| compound | symmetry | system | method | remark | result |
|---|---|---|---|---|---|
| LiMg2InSe4 | Ama2 | - | B3PW91 | - | calculated band gap 2.6 eV |
| rutile-type ruthenium dioxide | - | - | SCAN | - | density of electronic states g(E) within roughly 0.4 eV on either side of the Fermi level 0.579 states/eV per atom |
| intermetallic Ba2AuCu | Pmc21 | neutral missing barium atom (next to 4 Au and 3 Cu), 32-atom host supercell, chemical potentials taken from the elemental phases | r²SCAN+SOC | doubtful: it includes the strain energy of another functional's geometry | E_form 1.7 eV |
| tantalum tungsten silicide (TaWSi4) | P4/mmm | (110) slab, film thickness 11.4 Å | SOGGA | - | WF 4.3 eV |
| ordered InP0.8Sb0.2(010) surface | Cm | film thickness 6.4 Å | r2SCAN | - | E_surf 0.7 J m⁻² |
| intermetallic Nb2Co3Ag | Ama2 | - | PBEsol | - | cell parameter a 7.765 angstrom; unit-cell parameter b 8.275 angstrom; c-axis length 5.075 angstrom |
| LiLa2SbO6 | P21/c | (010) surface, 11.5 Å film | r2SCAN | - | CBM depth below vacuum 3.1 eV |
| vanadium cobalt silicide (VCo3Si5) | I-4m2 | palladium substituting for cobalt (next to 8 Si), sublattice concentration 1/12 | PBEsol | - | substitution energy 0.4 eV |